DFT results

## wurtzite GaN (space group P63mc, hexagonal), vacancy–vacancy complex (VGa–VN), charge -1, spin 1/2, about C1 symmetry, nucleus: Ga with 4 N at 1.95 Å, 3.49 Å from the atom with the most spin
HSE06 results
remark: the isotropic part lacks core polarization
isotropic hyperfine parameter a(⁶⁹Ga): -7.43 MHz
axial hyperfine coupling constant b of ⁶⁹Ga (with A∥ = a + 2b): 0.47 MHz

## InGaZnO4 (space group P2/m, monoclinic), Ir-on-Ga substitution (IrGa), Ga and Zn ordered in rows, charge +3, spin 1/2, about Cs symmetry, nucleus: Ga with 4 O at 1.85 to 1.94 Å, 3.24 Å from the atom with the most spin
DD-PBE0 on HSE06 geometries results
remark: the isotropic part lacks core polarization
isotropic hyperfine parameter a(⁶⁹Ga): -3.21 MHz
axial hyperfine coupling constant b of ⁶⁹Ga (with A∥ = a + 2b): 0.29 MHz

## monoclinic Ga2O3, N–vacancy complex (NO–VGa), charge -1, spin 1/2, on the Ga site with 4 O at a mean 1.84 Å and the O site with 3 Ga at a mean 1.87 Å, about C1 symmetry, nucleus: Ga with 3 O at 1.83 to 1.88 Å and 1 N at 1.93 Å, 1.93 Å from the atom with the most spin
HSE06 results
remark: this charge is never the stable one; the isotropic part lacks core polarization
isotropic hyperfine parameter a(⁶⁹Ga): -109 MHz
axial hyperfine coupling constant b of ⁶⁹Ga (with A∥ = a + 2b): 5.98 MHz

## zinc-blende GaAs (space group F-43m, cubic), vacancy on the As sublattice (VAs), charge 0, spin 1/2, about Cs symmetry, nucleus: Ga with 4 As at 2.45 to 2.46 Å, 4.13 Å from the atom with the most spin
r²SCAN on HSE06 geometries results
remark: this charge is never the stable one; the isotropic part lacks core polarization; in a test radical the isotropic part was over 25% off the all-electron value
isotropic hyperfine parameter a(⁶⁹Ga): 116 MHz
axial hyperfine coupling constant b of ⁶⁹Ga (with A∥ = a + 2b): 5.66 MHz

## 3C-GaP, vacancy on the P sublattice (VP), charge -2, spin 1/2, about C2 symmetry, nucleus: Ga with 3 P at 2.39 to 2.58 Å and 1 Ga at 2.73 Å, 3.25 Å from the atom with the most spin, mean of 2 alike
PBEsol on HSE06 geometries results
remark: this charge is never the stable one; rough, as it's sensitive to the k-mesh; the isotropic part lacks core polarization
isotropic hyperfine parameter a(⁶⁹Ga): 318 MHz
axial hyperfine coupling constant b of ⁶⁹Ga (with A∥ = a + 2b): 8.06 MHz

## diamond cubic Si (space group Fd-3m), B on Si's site next to Ga on Si's site, charge -1, spin 1/2, about C3v symmetry, nucleus: Ga with 1 B at 2.32 Å and 3 Si at 2.42 to 2.43 Å, part of the defect, 2.32 Å from the atom with the most spin
DD-PBE0 on HSE06 geometries results
remark: probably depends on the cell's size; the isotropic part lacks core polarization
isotropic hyperfine parameter a(⁶⁹Ga): 3.29 MHz
axial hyperfine coupling constant b of ⁶⁹Ga (with A∥ = a + 2b): 34.6 MHz